Computed values

O adatom on the Si-terminated (111) surface of CoSi2 | rev-vdW-DF2 (remark: this method missed its lab check) | formation energy relative to H2O(g) and H2(g): -0.13 eV
gas-phase reaction PbH4 → PbH3 + H | a collision-limit estimate on CCSD(T)//PBE0-D3(BJ) (remark: not checked against measurements) | maximum possible log10 k∞ at 200 °C, k∞ in s⁻¹: -13.9 | maximum possible log10 k∞ at 300 °C, k∞ in s⁻¹: -8.5 | maximum possible log10 k∞ at 400 °C, k∞ in s⁻¹: -4.6
amorphous SiO2 with 4.1 OH/nm², reaction C4H11O3Si* + H* → Si(nBu)(OH)3 at a full inhibitor layer of butyltrihydroxysilane (bound by Si(nBu)(OH)3 + H* → SiC4H11O2* + H2O; 2.8 per nm²), 1.45 nm² of surface per supercell | r2SCAN+rVV10 (remark: one patch of a glass that a learned potential made; the saddle covers only part of the step; the slab has a lower form) | dTS(H–O) of the bond formed in the reaction: 0.96 Å | dTS(O–Si) of the bond formed in the reaction: 1.68 Å | O–H separation at the saddle point for the bond that breaks: 2.01 Å | O–Si separation at the saddle point for the bond that breaks: 2.57 Å | lower bound on the magnitude of the imaginary vibrational frequency at the transition state: 85 cm-1 | ZPE correction to the barrier: -0.06 eV
boron nitride (BN) in #216, H interstitial at the (111) CTB, rotation-type twin, total supercell charge +1 | r2SCAN (remark: not checked against measurements) | minimum segregation energy over sites in the planar fault, for the side of the polar fault on which the defect has the lower energy, negative if bound to the fault: -0.062 eV | dopant segregation energy at the most favorable site near the fault, taken from the side of the polar fault with the lower dopant energy, negative values meaning segregation is favored: -0.075 eV
CuAu-I ordered InGaAs2 in P-4m2, C on As's site, In and Ga in alternate (001) planes (the real alloy is mostly random), charge -1, C2v symmetry | PBEsol at r2SCAN's lattice | average distance between the defect C and its 2 neighbouring Ga atoms in a supercell of 64 lattice sites sampled at a single k-point: 2.037 Å
porous methylated silica glass (SiCOH) containing two CH3 groups per three Si (modeled by Si27C18O45H54), one Ne atom, at the bottleneck of one simulation cell, centered 2.89 Å from the nearest atom of the unperturbed glass, shortest guest–host contact Ne···H 2.91 Å | r2SCAN on r2SCAN+rVV10 geometries (remark: not checked against measurements; the glass is a bond-switching model; a lower path may be missing; the top is approximate, as no saddle converged) | permeation barrier (highest point on the lowest-barrier path through the glass, relative to the free gas): -0.02 eV | migration barrier from the lowest-energy site to the highest saddle point on the most favorable path through the glass: 0.02 eV
H-transfer step from adsorbed CCHCHCHCCHC to the Ru(10-11) surface, CCHCHCHCCHC* → CCHCCHCHCC* + H* | RPBE//rev-vdW-DF2 | activation energy (Ea) relative to the adsorbed reactant state: 0.98 eV
tetragonal (P42/nmc) HfO2, clamped to the polar phase's (011) plane at +2% biaxial strain, in its own lowest orientation | r2SCAN+rVV10 (remark: the tetragonal cell is distorted, and is tetragonal only on average) | calculated density: 10.350 g/cm³ | effective infrared-active mode frequency: 253 cm-1
amorphous In-Ga-Zn oxide (In:Ga:Zn = 10:1:1), O atom (bonded to 4 In at 2.13 to 2.38 Å), defect-free, quenched sample 4 | HSE06 on r2SCAN geometries (remark: such values missed their lab check; a learned potential made the glass; the sign means little, as η is near 1) | ¹⁷O quadrupole coupling constant (C_Q): -3.00 MHz
gaseous SbH, name: antimony monohydride | ωB97M-V without VV10//ωB97X-D3(BJ) (remark: not checked against measurements) | mean static electronic polarisability: 6.81 Å³
amorphous InGaZnO_x (In/Ga/Zn molar ratio 2/2/1), H atom (of a hydroxyl; nearest O at 0.978 and 1.95 Å; its O has Zn at 2.02 Å (which has 4 O), In at 2.12 Å (5 O)) at interstitial H (charge +1; as a hydroxyl; nearest metals Zn at 2.4 Å, In at 2.4 Å, Zn at 2.6 Å, Ga at 2.7 Å and Zn at 2.9 Å) | HSE06 on r2SCAN geometries (remark: such values missed their lab check, which had only other elements; a learned potential made the glass) | C_Q (e²qQ/h) of ²H: 0.256 MHz | EFG asymmetry parameter η: 0.11
an isolated pair of neutral Fe and Au atoms, lowest electronic state found, spin-unrestricted | scalar-relativistic ωB97M-V (remark: unlike r2SCAN's) | excess of α over β electrons at an interatomic distance of 1.5 Å: 3
the gas-phase reaction Ti(NHtBu)(NMe2)3 → Ti(NH2)(NMe2)3 + Me2C=CH2 | r2SCAN-D4//PBE0-D3(BJ) (remark: not checked against measurements) | Δ‡H at 298 K (one step): 268.2 kJ mol⁻¹
reaction Al(CH3)3* + TiCl4* → Al(CH3)3Cl* + TiCl3* on the Al-terminated Al3Ti(110) surface | rev-vdW-DF2 (remark: further bonds break past the saddle) | length of the breaking Ti-Cl bond in the transition state: 3.42 Å | Al-Cl bond length in the transition state (forming bond): 3.46 Å | absolute value of the transition-state imaginary frequency, frozen slab: 63 cm-1 | net Bader charge of the adsorbate at the transition state: -2.13 e | ΔE_ZPE‡ for the forward reaction: -0.02 eV
polar orthorhombic (space group No. 29) Hf0.5Zr0.5O2 with Si on 3.12% of cation sites and uncompensated V_O on 1.56% of the O sublattice, zero external stress, single Zr16Hf15SiO63 SQS cell, concerted ferroelectric switching by O migration across the cation layers via Pbcm | LDA (remark: not checked against measurements) | ΔEsw (switching barrier): 138.4 meV per formula unit | reaction energy of polarization switching, E_final − E_initial, without dopant rearrangement: 10.7 meV per formula unit | switched charge density along c divided by two (Ps): 69.0 μC/cm2
diamond (carbon), F substitutional (F_C), neutral charge state with 1 unpaired electron | HSE06 (partly with r2SCAN force constants) + T-matrix and Boltzmann transport (remark: the same calculation in r2SCAN missed its lab check; leaves out scattering by the defect's spin or reorientation; from a small supercell, whose images affect the defect strongly) | defect concentration for a 10% reduction in lattice thermal conductivity at 300 K: 1.6e+18 cm^-3 | defect concentration for a 50% reduction in lattice thermal conductivity at 300 K: 2.3e+19 cm^-3
amorphous InGaZnO_x (In/Ga/Zn molar ratio 2/1/1), O vacancy (charge +1; the missing O was bonded to 3 In and 1 Ga; nearest metals In at 1.9 Å, Ga at 2.2 Å, In at 2.7 Å, In at 3.4 Å and In at 3.6 Å) | r2SCAN (remark: not checked against measurements; a learned potential made the glass; this form is never the stable one in HSE06) | rms width of the whole ESR spectrum from In, Ga and H hyperfine coupling: 205.0 mT | standard deviation σ of the entire In, Ga and H hyperfine pattern in ESR after removing the nucleus with the largest contribution: 28.1 mT | spin participation ratio (as a fraction of a cell of about 170 atoms): 0.057
CH2CCH2 adsorbed on Mo(111) | rev-vdW-DF2 | change in zero-point vibrational energy (ZPVE) upon adsorption: 0.01 eV | Bader net charge Q_ads: -1.05 e | work function change upon adsorption at one adsorbate per 1.2 nm²: -0.11 eV | highest harmonic vibrational frequency of the adsorbate: 3038 cm-1
Ge_i in amorphous Si3N4, ground-state site in each structural model, averaged over models | DD-PBE0 on r2SCAN geometries (remark: not checked against measurements; a learned potential made the glass; the guest binds to a flaw of the glass in some cells) | transition level (2+/0) above Ev: 2.15 eV
gaseous AuBr2, name: gold dibromide | ωB97X-D3(BJ) | harmonic vibrational frequency of mode 1 of 4 (ascending order): 35 cm-1 | harmonic vibrational frequency of mode 2 of 4 (ascending order): 60 cm-1 | harmonic vibrational frequency of mode 3 of 4 (ascending order): 244 cm-1 | harmonic vibrational frequency of mode 4 of 4 (ascending order): 308 cm-1
GaHf2 in #140 | r2SCAN + Boltzmann transport with electron-phonon scattering (remark: this method missed its lab check on Hall coefficients for a constant mean free path) | initial slope dρ_H/dB of the ordinary Hall resistivity for B ∥ a at 295 K (negative if electron-like): 1.02 ×10⁻¹⁰ m³/C | weak-field ordinary Hall constant at 295 K for a c-axis field (positive if hole-like): 4.92 ×10⁻¹⁰ m³/C | orientationally averaged weak-field ordinary Hall coefficient at 295 K: 2.32 ×10⁻¹⁰ m³/C | Hall mobility μH limited by electron-phonon scattering (T = 295 K, from orientationally averaged quantities): 6.4 cm² V⁻¹ s⁻¹
gas-phase reaction HCOOH → CO2 + H2 | CCSD(T)//PBE0-D3(BJ) (remark: not checked against measurements) | ΔH_rxn at 298 K: -14.8 kJ mol⁻¹
platinum (Pt) in #225, adsorbed O* on the (111) facet, O adsorbed at the close-packed B step (triangular microfacet) of unreconstructed stepped (332) with 12.8 Å wide terraces, coordinated to 2 edge Pt, one adsorbate every 8.3 Å along the step | RPBE on rescaled PBEsol geometries (remark: not checked against measurements) | ΔE vs. lowest-energy terrace site: -0.17 eV
4H-SiC in P63mc, P on Si's site next to interstitial H, 4H polytype, charge 0, Cs symmetry, atom: the defect's P, with 1 H and 4 C as neighbours | r2SCAN | highest local vibrational mode (LVM) frequency with only this atom allowed to move: 532 cm-1 | single-atom vibrational frequency along the axis of intermediate stiffness with all other atoms frozen: 530 cm-1 | Einstein wavenumber along the softest principal axis (all other atoms fixed): 393 cm-1
a regular Al-O bond near the interface of amorphous Al2O3 on amorphous In3GaZn2O8, 2.8 Å into the amorphous Al2O3 from interface 2, total charge 0, reaction: Al-O + H2 → Al-H + H-O | HSE06 (remark: one path at one site in one model; the products have a lower arrangement; not checked against measurements) | energy of the final state with respect to the neutral site plus free H2: 1.88 eV
fcc Rh(111) / Al-terminated θ-CuAl2(110) junction, stacking listed from the bottom, 3:1 coincidence supercell, up to 2.6% strain, close-packed rows aligned | r2SCAN + Landauer transport (remark: this method missed its lab check on sharp joins of pure metals; an idealized interface; it has moments that may be an artifact) | RA product: 1.65 fΩ m² | mean electron reflection probability for incidence from the lower Rh: 81.1 % | mean interface reflection probability for electrons from the upper CuAl2: 53.7 % | area-normalized Landauer conductance: 0.4086 ×10¹⁵ S/m²
Si(111) slab with H atoms on the remaining surface sites, band of the rock of PH2 bonded to Si (one mode per cell) at the reacting site after the step PH3(g) → PH2* + H* (at two neighbouring top atoms (bare Si and bare Si)), computational cell 1.2 nm² in area | PBEsol (remark: not checked against measurements; the product may have lower forms; rough, from few k-points) | in-plane IR intensity per cell (x + y): 68 km/mol
Al-Ta co-doped m-Hf0.5Zr0.5O2 (P21/c), 3.12 cat% Al and 3.12 cat% Ta, stress-free, Hf15Zr15AlTaO64 SQS supercell, one configuration | HSE06 on r2SCAN+rVV10 geometries (remark: not checked against measurements) | energy relative to the polar o-phase (Pca2_1): -67.7 meV per formula unit
hydrogenated amorphous silicon carbonitride (SiCN:H) with 39% H (modelled as Si36N22C28H54), reaction Si-CH3 + HBr → Si-Br + CH4 of one molecule with one Si-CH3 bond, at one 1.86 Å bond picked as typical, with the attacked Si bonded to 2 N and 2 C, and the leaving C to 3 H and 1 Si at angles of 110°, 111° and 112° to the bond | transition-state theory on r2SCAN+rVV10 (remark: not checked against measurements; the glass is a bond-switching model; no tunnelling or back reaction) | pre-exponential factor including the ZPE term at 25 °C (log10 of the value in s⁻¹): 12.4 | common logarithm of the rate constant in s⁻¹ at T = 400 °C, given a molecule neighboring the bond: 3.2 | log10 per-bond rate (s⁻¹, equilibrated with 1 bar of gas, 400 °C): -2.2 | pre-exponential factor including the ZPE term at 400 °C (log10 of the value in s⁻¹): 13.1 | common logarithm of the rate constant in s⁻¹ at T = 900 °C, given a molecule neighboring the bond: 7.6 | log10 per-bond rate (s⁻¹, equilibrated with 1 bar of gas, 900 °C): 1.6
rock-salt ZnO doped with 33.3 at.% Cd (cation basis), stress-free, Zn32Cd16O48 SQS supercell, one configuration | LDA (remark: not checked against measurements) | a: 4.375 Å
amorphous In-Ga-Zn oxide (In:Ga:Zn = 1:3:6), Ga atom (bonded to 4 O at 1.83 to 1.92 Å) (the lower in coupling of 2 such), defect-free, quenched sample 1 | r2SCAN with semicore states (remark: such values missed their lab check; a learned potential made the glass) | ⁷¹Ga QCC (C_Q): 14.0 MHz
AlTiN2 in #141, Pt diffusing by the vacancy mechanism, alloy with ordered site occupancy, diffusing atom at a N lattice site, forming a pair with a missing N atom | PBEsol on r2SCAN geometries (remark: the same calculation in r2SCAN missed its lab check; diffusion in real samples may be far faster) | diffusion activation energy at the equilibrium vacancy concentration, N2 reference: 6.40 eV